Computed values

r²SCAN-L run on PdSrSi₃ in I4mm, Sn_Si (5-fold site), site fraction 1/27 (remark: doubtful: it includes the strain energy of another functional's geometry) finished: substitution energy E_sub = 0.17 eV